{"formula": "WMo3S8", "sg": "#25", "xc": "LDA", "remark": "doubtful", "electron effective mass [m_e]": 0.72}